Computed values

Formula & Symmetry & Case & Method & Remark & Result & lab value \\
\hline
monoclinic gallium scandium nitride Ga$_2$Sc$_3$N$_5$ & C2/m, #12 & - & DFT (PBEsol) & - & cell volume per atom 11 Å³ per atom & - \\
orthorhombic YInO$_3$ & - & +1.5% (001) biaxial strain & DFT (PBEsol) & - & frequency of the lowest Γ-point optical mode (negative values denote imaginary frequencies) 53.87 cm-1 & - \\
orthorhombic gallium vanadium oxide GaVO$_4$ & Cmcm, #63 & - & PET-MAD-S 1.6 (machine-learned potential) & without LO-TO splitting & highest optical phonon frequency at Γ 957 cm-1 & - \\
trigonal cesium lithium scandium chloride Cs$_2$LiScCl$_6$ & P-3m1, #164 & lattice parameters set to Cs$_2$LiAlCl$_6$ values & DFT (PBEsol) & - & calculated E$_g$^dir 3.875 eV & - \\
YNbS4 & P2/c & - & DFT (PBEsol) & doubtful & static dielectric constant κ 26 & - \\
monoclinic In$_2$BiSbS$_2$ & Cm, #8 & -1% [010] uniaxial strain & r2SCAN+D3(BJ) & - & longest In bond length in the first coordination shell 2.857 Å; avg. transverse strain ε$_T$ 0.339 % & - \\
rhombohedral InAlPSb & R3m, #160 & -3.6% (0001) biaxial strain & hybrid DFT (HSE06) & - & mean density of states in a window of roughly ±0.2 eV centred on E$_F$ 0.054 states/eV per atom & - \\
tetragonal rhodium iron antimonide Rh$_2$FeSb & I4/mmm, #139 & - & DFT (r2SCAN) & - & ρ 10.71 g cm⁻³; ⟨d$_{NN}$⟩ 2.723 Å; a 4.030 Å; c-axis lattice parameter 7.323 Å; average distance from the Fe site to its 12 nearest neighbors 2.765 Å & a = 5.75 Å (tetragonally distorted Heusler, axis of the distorted Heusler cell) \\
Cu3Au-type VIr$_3$ & - & pressure: 6 GPa & BEEF-vdW & - & frequency of the lowest Γ-point optical mode (negative values denote imaginary frequencies) 122.8 cm-1 & - \\
rhombohedral indium tungsten oxide In$_6$WO$_{12}$ & R-3, #148 & -1.2% [0001] uniaxial strain & DFT (r2SCAN) & - & frequency of the lowest Γ-point optical mode (negative values denote imaginary frequencies) 92.18 cm-1; average electronic part of the relative permittivity 4.811; mean long-wavelength refractive index 2.193; optical birefringence (extraordinary minus ordinary) -0.064 & - \\
tetragonal Li$_2$RaGeSe$_4$ & I-42m, #121 & +1.6% (001) biaxial strain & DFT (r2SCAN) & - & cell volume per atom 27 Å³ per atom & - \\
NaCl-type CaSe & - & uniaxial strain ∥ [111]: +1.5%, transverse dimensions constant & DFT (r2SCAN) & - & calculated E$_{gap}$ 2.5 eV & unstrained CaSe (NaCl structure, Fm-3m): band gap = 3.85 eV (2 K, indirect, X-Gamma) \\